DFT results

Calculations on ThPb (R-3m) with PET-MAD-S 1.6 (machine-learned potential) yield a formation energy of -0.31 eV per atom.
Calculations on Sr2HfNbO6 (Pmmm, #47) with LAK (remark: doubtful: it includes the strain energy of another functional's geometry) yield a formation energy of -3.36 eV per atom.
Calculations on MgGeN2 (P3m1, #156) with r2SCAN yield a formation energy of -0.50 eV per atom.
Calculations on Hf2VNb3N6 (P3m1) with AM05 (remark: doubtful: it includes the strain energy of another functional's geometry) yield a formation energy of -1.32 eV per atom.
With WC, we obtain for TiSn4S8Se2 (P3m1, #156) (remark: doubtful: it includes the strain energy of another functional's geometry) a formation energy of -0.57 eV per atom.
Calculations on LaAlNb2O8 (C2, #5) with r2SCAN (remark: doubtful: it includes the strain energy of another functional's geometry) yield a formation energy of -3.07 eV per atom.
With SCAN, we obtain for CrTiCN (R3m) (remark: doubtful: it includes the strain energy of another functional's geometry) a formation energy of -0.93 eV per atom.
With PBE, we obtain for Sn4Ge3C (Pm, #6) a formation energy of 0.39 eV per atom.
Calculations on Fe3CoAu2 (P3m1, #156) with PET-OMat-S (machine-learned potential) yield a formation energy of 0.20 eV per atom.
With r2SCAN, we obtain for Ag2I3 (R-3c, #167) a formation energy of -0.33 eV per atom.
Calculations on In2AlGaAs3Sb (Amm2, #38) (Amm2 order with 50% unlike pairs) with PET-MAD-S 1.6 (machine-learned potential) yield a formation energy of -0.36 eV per atom.
Calculations on HfZrGe2O8 (P-4m2, #115) with PBEsol yield a formation energy of -2.58 eV per atom.
With PBE+U, we obtain for RbFe2TaO6 (Imm2, #44) a formation energy of -2.26 eV per atom.
With PBE, we obtain for K3PS2Se2 (Fmm2) a formation energy of -0.93 eV per atom.
With SevenNet-l3i5 (machine-learned potential), we obtain for Pd3Ga2Sn2 (Cm, #8) a formation energy of -0.47 eV per atom.
With r2SCAN, we obtain for NaPt3C (P6/mmm, #191) a formation energy of -0.01 eV per atom.
With PBEsol, we obtain for HfSnO4 (P-4m2, #115) (remark: doubtful: it includes the strain energy of another functional's geometry) a formation energy of -2.56 eV per atom.
Calculations on GaScO3 (Cm, #8) with RPBE (remark: doubtful: it includes the strain energy of another functional's geometry) yield a formation energy of -2.40 eV per atom.
Calculations on Mn7Fe4CuO16 (C222) with PBE+U yield a formation energy of -1.84 eV per atom.
With PBE, we obtain for LiAg2 (P2/m) (remark: doubtful: it includes the strain energy of another functional's geometry) a formation energy of -0.11 eV per atom.
With PBEsol, we obtain for Cd2ZnTe3 (Cc, #9) a formation energy of -0.38 eV per atom.
Calculations on TaVN2 (P-6m2, #187) (P-6m2 order with 33% unlike pairs) with LDA (remark: doubtful: it includes the strain energy of another functional's geometry) yield a formation energy of -1.29 eV per atom.
With r²SCAN+rVV10, we obtain for Heusler TmAu2In (Fm-3m) a formation energy of -0.67 eV per atom.
With PBEsol, we obtain for SnCdSi2O6 (C2/c, #15) a formation energy of -2.19 eV per atom.